Computed values

GaAlIn2Se6 (P1) | HSE (remark: doubtful: it includes the strain energy of another functional's geometry) | excess enthalpy over a mechanical mixture of Cc InGaSe3 and Cc InAlSe3: 0.313 meV per atom